SiC (No. 187); r2SCAN (on a learned potential's structures, which DFT didn't relax again where its forces were small, with any size correction from that potential's own relaxations); diffusion barrier of interstitial copper along the most favourable path: 1.14 eV
SrLaAlO4 (No. 107), ion: Cu, by: interstitial, directions: 1; r2SCAN (on a learned potential's structures, which DFT didn't relax again where its forces were small, with any size correction from that potential's own relaxations) (remark: here with no correction for the supercell's size); diffusion barrier of interstitial copper along the most favourable path: 0.71 eV